Simulation summary

DFT (r2SCAN) run on ZrAl8C7 [R-3m, rhombohedral] (remark: may be too low, without LO-TO splitting) finished: largest phonon frequency in the Brillouin zone = 877 cm^-1
DFT (r2SCAN) run on BaSrMgTeO6 [F-43m, cubic] finished: largest phonon frequency in the Brillouin zone = 758 cm^-1, average phonon wavenumber = 329 cm^-1, T_D derived from the average phonon frequency = 631 K, maximum phonon gap width Δω_max = 79 cm^-1, zero-point vibrational energy (ZPVE) = 61.1 meV per atom, constant-volume specific heat capacity at 298 K = 0.416 J/(g K)
DFT (r2SCAN) run on ZrCuSiAs-type LaMnAsO [P4/nmm, tetragonal] finished: largest phonon frequency in the Brillouin zone = 523 cm^-1, ω_LO,max at Γ = 516 cm^-1, average phonon wavenumber = 206 cm^-1, T_D derived from the average phonon frequency = 395 K, maximum phonon gap width Δω_max = 20 cm^-1, zero-point vibrational energy (ZPVE) = 38.3 meV per atom
r²SCAN+rVV10 run on C4H4CdN10 [Pbcn] finished: largest phonon frequency in the Brillouin zone = 3597 cm^-1, ω_LO,max at Γ = 3596 cm^-1, average phonon wavenumber = 943 cm^-1, T_D derived from the average phonon frequency = 1809 K, maximum phonon gap width Δω_max = 1559 cm^-1, zero-point vibrational energy (ZPVE) = 175.4 meV per atom
r²SCAN+rVV10 run on CsSbS2 [P2_1/c, monoclinic] finished: largest phonon frequency in the Brillouin zone = 374 cm^-1, ω_LO,max at Γ = 374 cm^-1, average phonon wavenumber = 139 cm^-1, T_D derived from the average phonon frequency = 266 K, maximum phonon gap width Δω_max = 30 cm^-1, zero-point vibrational energy (ZPVE) = 25.8 meV per atom
DFT (r2SCAN) run on Sc6SeO12 [R-3, rhombohedral] finished: largest phonon frequency in the Brillouin zone = 747 cm^-1, ω_LO,max at Γ = 747 cm^-1, average phonon wavenumber = 393 cm^-1, T_D derived from the average phonon frequency = 754 K, maximum phonon gap width Δω_max = 0 cm^-1, zero-point vibrational energy (ZPVE) = 73.1 meV per atom
DFT (r2SCAN) run on Ba2Ir3O9 [I23, cubic] (remark: may be too low, without LO-TO splitting) finished: largest phonon frequency in the Brillouin zone = 666 cm^-1
r²SCAN+rVV10 run on BiCdSe2Br [Pnma, orthorhombic] finished: largest phonon frequency in the Brillouin zone = 209 cm^-1, ω_LO,max at Γ = 209 cm^-1, average phonon wavenumber = 107 cm^-1, T_D derived from the average phonon frequency = 205 K, maximum phonon gap width Δω_max = 0 cm^-1, zero-point vibrational energy (ZPVE) = 19.8 meV per atom
r²SCAN+U run on Mg3Ni5O8 [R-3m, rhombohedral] finished: largest phonon frequency in the Brillouin zone = 633 cm^-1, ω_LO,max at Γ = 624 cm^-1, average phonon wavenumber = 352 cm^-1, T_D derived from the average phonon frequency = 675 K, maximum phonon gap width Δω_max = 0 cm^-1, zero-point vibrational energy (ZPVE) = 65.4 meV per atom
r²SCAN+rVV10 run on CsSm2CuSe4 [Cmcm, orthorhombic] finished: largest phonon frequency in the Brillouin zone = 214 cm^-1, ω_LO,max at Γ = 214 cm^-1, average phonon wavenumber = 118 cm^-1, T_D derived from the average phonon frequency = 227 K, maximum phonon gap width Δω_max = 0 cm^-1, zero-point vibrational energy (ZPVE) = 22.0 meV per atom
DFT (r2SCAN) run on monoclinic beta-MoO3 finished: largest phonon frequency in the Brillouin zone = 1031 cm^-1, average phonon wavenumber = 407 cm^-1, T_D derived from the average phonon frequency = 781 K, maximum phonon gap width Δω_max = 23 cm^-1, zero-point vibrational energy (ZPVE) = 75.7 meV per atom, constant-volume specific heat capacity at 298 K = 0.501 J/(g K); vs expt.: MoO3 (Pnma): Debye temperature 340 K (calorimetric, specific heat)
DFT (r2SCAN) run on Mg3B7O13F boracite finished: largest phonon frequency in the Brillouin zone = 1432 cm^-1, ω_LO,max at Γ = 1432 cm^-1, average phonon wavenumber = 639 cm^-1, T_D derived from the average phonon frequency = 1226 K, maximum phonon gap width Δω_max = 147 cm^-1, zero-point vibrational energy (ZPVE) = 118.8 meV per atom
DFT (r2SCAN) run on Na2UTeO7 [Ama2, orthorhombic] finished: largest phonon frequency in the Brillouin zone = 852 cm^-1, ω_LO,max at Γ = 852 cm^-1, average phonon wavenumber = 337 cm^-1, T_D derived from the average phonon frequency = 647 K, maximum phonon gap width Δω_max = 51 cm^-1, zero-point vibrational energy (ZPVE) = 62.8 meV per atom
r²SCAN+rVV10 run on ordered AuSe0.5S0.5 [Cm, monoclinic] finished: largest phonon frequency in the Brillouin zone = 340 cm^-1, ω_LO,max at Γ = 338 cm^-1, average phonon wavenumber = 163 cm^-1, T_D derived from the average phonon frequency = 312 K, maximum phonon gap width Δω_max = 53 cm^-1, zero-point vibrational energy (ZPVE) = 30.2 meV per atom
DFT (r2SCAN) run on Cs4Pa3O10 [I4/mmm, tetragonal] (remark: may be too low, without LO-TO splitting) finished: largest phonon frequency in the Brillouin zone = 720 cm^-1
DFT (r2SCAN) run on Mg6ZrO8 [Fm-3m, cubic] finished: largest phonon frequency in the Brillouin zone = 710 cm^-1, ω_LO,max at Γ = 710 cm^-1, average phonon wavenumber = 370 cm^-1, T_D derived from the average phonon frequency = 710 K, maximum phonon gap width Δω_max = 47 cm^-1, zero-point vibrational energy (ZPVE) = 68.8 meV per atom